Computed values

| Formula | Case | Method | Remark | d_Cu-H [Å] | Minimum bond distance r_min(Cu–Cu) [Å] | Maximum Cu–Cu bond length [Å] | Surface–adsorbate Cu–Al bond length [Å] |
|---|---|---|---|---|---|---|---|
| clean Cu(111) | surface Cu atom (bonded to H and 9 Cu, and to Al of the adsorbate; 0.1 Å above the adsorbate-free surface's top heavy atom; one of 2 alike) beside reacted AlH3(NEtMe2) (split into C4H13AlN (on Cu) and H (on Cu)), coverage 1.14 × 10¹⁴ cm⁻² | r²SCAN+rVV10 | other products may be lower | 1.72 | 2.51 | 2.59 | 2.45 |